Compound; Symmetry; System; Functional; Remark; Result
TiTa2NbC4; Pmm2; -; HISS; -; calculated band gap 0.00 eV
O2Sr; Cmcm, No. 63; -; r²SCAN; -; longest distance from Sr to its first shell of neighbours 2.568 Å
AlFeMnW; F-43m, No. 216; -; RPA@PBEsol; doubtful: it includes the strain energy of another functional's geometry; formation energy -0.20 eV/atom
CoGe2Zr; P4/nmm, No. 129; -; HSE06; -; volume 15.8 Å³/atom
BaBi2Ca2OSr; I4mm, No. 107; -; RS-DDH; -; calculated smallest direct gap 1.207 eV
AsNiSb; Pmn2_1, No. 31; -; PET-OMat-S (machine-learned potential); -; formation energy -0.21 eV/atom
MgCu2HfTe4; I-42m; -; r2SCAN+D3(BJ); -; formation energy -0.48 eV/atom
Se2Si; I-42d, No. 122; ε_biax = +1.2% in the (001) plane; WC; -; "energy relative to the unstrained cell 0.229 meV/atom; mean in-plane stress, positive in tension 0.207 GPa"
BiI6InNa2; R3, No. 146; -; PET-OMAD-S (machine-learned potential); -; bulk modulus 14 GPa
GeRu6SiZn4; C2/m, No. 12; -; HSE06; -; volume 13.2 Å³/atom
Cu3TaSSe3; R3m; -; DD-PBE0; -; calculated smallest direct gap 3.175 eV
BiNa3S4; I-42m, No. 121; -; evGW@r2SCAN; -; calculated smallest direct gap 3.823 eV
NaTlSe2; R3m; on the lattice of NaInSe2; r²SCAN; -; "mean distance to the nearest neighbour 2.864 Å; mean distance from the Tl site to its 6 nearest neighbours 2.823 Å"
Nb5Ta2; R-3m, No. 166; -; MACE-MPA-0 (machine-learned potential); -; "elastic constant C44 39.19 GPa; Poisson's ratio (Hill average) 0.431; longitudinal speed of sound in a polycrystal 4.376 km/s; transverse speed of sound in a polycrystal 1.525 km/s; elastic Debye temperature 195.8 K"
SrIrCuZn; R3m; -; HSEsol; -; "density of states within about 0.2 eV of the Fermi level 0.309 states/eV per atom; mean Fermi velocity 6.229 10⁵ m/s"
C3SiTaTi; Imm2, No. 44; -; mBEEF; -; density of states within about 0.2 eV of the Fermi level 0.246 states/eV per atom